Simulation summary

A (109) slab of Sc6Mg2Zn (I4/mmm, #139) was studied in LDA, where its surface energy equals 1.29 J/m2.

A (111) slab of pyrite-type SnO2 (Pa-3, #205) was studied in r2SCAN+rVV10, where its surface energy equals 1.56 J/m2.